Calculated properties

DFT-PBEsol gives the band of the antisymmetric N-C stretch of CH3 bonded to N (mixed with the rock of CH3 bonded to N; one mode per cell) at the reacting site after the step O-H* + SiMe2(NMe2)2 → O-SiMe2(NMe2)* + HNMe2 on SiO2(101) (α-cristobalite, 4.9 single silanols/nm²) (1.6 nm² supercell) (remark: not checked against measurements; the product may have lower forms; rough, from few k-points) an infrared band strength per cell, summed over the two in-plane axes of 30 km/mol.